Calculated properties

formula, space group, method, remark, excess enthalpy over a mechanical mixture of P4/mbm Mg2Co2Si and P4/mbm Mg2Rh2Si [meV per atom]
Mg4CoRh3Si2, Amm2, OFR2, doubtful: it includes the strain energy of another functional's geometry, 7.045
Mg4Co3RhSi2, Amm2, OFR2, doubtful: it includes the strain energy of another functional's geometry, 7.184